Simulation summary

At the r2SCAN+D3(BJ) level, the point defect Te_I (next to 1 Ca and 2 Cd) in CaCdI4 (C2/m) (1 out of 24) shows a substitution energy of 2.2 eV.

At the r2SCAN meta-GGA level, the (110) surface of In2PAs (P4/mmm) (13.9 Å film) shows a density of states within about 0.2 eV of the Fermi energy of 0.600 states/eV per atom.

According to MS0, ZrCu3 (P63/mmc) (remark: doubtful: it includes the strain energy of another functional's geometry) has a formation energy per atom of -0.1 eV atom⁻¹.

According to r2SCAN meta-GGA, Sr5TaSb3O15 (P3m1) has an electron effective mass m* of 0.43 mₑ.

At the r2SCAN+rVV10 level, the point defect Ga_Pt in Pt2Ni3 (I4/mmm) (1 out of 10) shows a substitution energy of -1.1 eV.

According to HSE03+SOC, Tl5F3Br2(010) surface (C2/m) (thickness t = 4.3 Å) has an ionization potential (IP) of 5.7 eV.

At the r2SCAN meta-GGA level, Sn substituting for Bi in Ba2LuBiO6 (R-3) (1 in 4) (remark: doubtful: two programs disagree under PBEsol) shows a calculated widest DOS gap near the Fermi level E_F of 2.196 eV.

At the DFT (PBEsol) level, Nb2Ru3In(110) surface (P4/mmm) (thickness t = 4.5 Å) shows a surface energy of 2.0 J m⁻².

According to vdW-DF2, Sn substituting for Ti in MgScTiS4 (Imma) (1 in 4) has a density of states within about 0.4 eV of the Fermi energy of 0.345 states/eV per atom, a spin polarisation in the vicinity of the Fermi level of 60.56 %, a total spin magnetic moment of the cell of 2.32 μ_B and a maximum spin magnetic moment on a single atom of 0.879 μ_B.

At the DFT (PBEsol) level, the neutral point defect B_i in Sc4BBrCl4 (C2/m) (30-atom host supercell) shows a density of states within about 0.4 eV of the Fermi energy of 0.362 states/eV per atom.

According to r2SCAN+rVV10, the point defect Se_S (site 6 of 8) in Ta2WMoS8 (P3m1) (1 out of 32) has a density of states within about 0.4 eV of the Fermi energy of 0.316 states/eV per atom.

At the r2SCAN meta-GGA level, FeB2O4 (C2/c) (remark: not the ground state) shows a calculated widest DOS gap near the Fermi level E_F of 0.738 eV and a calculated HOMO-LUMO gap of 0.738 eV.

At the DFT (PBEsol) level, the (100) surface of Zr4CoNi (I422) (9.5 Å film) shows a work function of 3.0 eV.

According to rMS-RPBEl, Ga2Al3AsSb4(010) surface (Cm) (thickness t = 6.4 Å) has an electron affinity χ of 4.7 eV.

According to DFT (PBEsol), MgO (P63mc) has a formation energy per atom of -2.7 eV atom⁻¹. Measurements on MgO (periclase) find a formation enthalpy of -143.81 kcal/mol (single crystal, 298.15 K, macrocrystal).

At the SevenNet-0 (machine-learned potential) level, AgSbH6 (Fm-3m) shows a bulk modulus K of 107 GPa.